{"formula": "dissociative ionization of gaseous Fe(CO)4 to Fe(CO)3⁺ + CO + 2e⁻ by electron impact", "xc": "r²SCAN-D4//ωB97X-D3(BJ)", "remark": "not checked against measurements; a ground state's spin is unsure", "thermochemical threshold energy at 0 K [eV]": 9.51}
{"formula": "gas-phase dissociative ionization e⁻ + MoCl5(OMe2) → MoCl4(OMe2)⁺ + Cl + 2 e⁻", "xc": "B2GP-PLYP-D3(BJ)//ωB97X-D3(BJ)", "remark": "not checked against measurements", "thermochemical threshold energy at 0 K [eV]": 9.93}
{"formula": "the gas-phase dissociative ionization e⁻ + Hf(NEtMe)3 → Hf(NEtMe)2 + NEtMe⁺ (rearranged) + 2 e⁻", "xc": "r²SCAN-D4//ωB97X-D3(BJ)", "remark": "not checked against measurements", "thermochemical threshold energy at 0 K [eV]": 9.44}
{"formula": "the gas-phase dissociative ionization e⁻ + SiCl2(NEt2) → SiCl2 + NEt2⁺ (rearranged) + 2 e⁻", "xc": "B2GP-PLYP-D3(BJ)//ωB97X-D3(BJ)", "remark": "not checked against measurements", "thermochemical threshold energy at 0 K [eV]": 7.40}